First-principles data

formula & theory & remark & tungsten-carbon distance in the activated complex (bond being broken) [Å] & modulus of the imaginary harmonic frequency of the transition structure on a rigid slab [cm-1] & total net Bader charge of the adsorbed species in the TS geometry [e] & zero-point energy contribution to the forward activation barrier [eV] \\
\hline
the reaction W(CH2)(CH3)* → W(CH3)* + CH2* on W(110) & rev-vdW-DF2 & - & 2.98 & 155 & -0.81 & -0.02 \\
reaction W(CH3NCH2)(N(CH3)2)* → W(N(CH3)2)* + CH3NCH2* on Si-terminated tetragonal WSi2(112) & rev-vdW-DF2 & a much lower path may exist; an earlier saddle may be higher & 2.69 & 49 & -0.38 & -0.05 \\